rSCAN gives TiMg2 [P6/mmm] (remark: doubtful: a missing or small moment may come from starting with too little spin, or none) a D(E) averaged from about 0.2 eV below to about 0.2 eV above EF of 1.275 states/eV per atom and a Fermi-surface average of vF of 2.388 10⁵ m/s.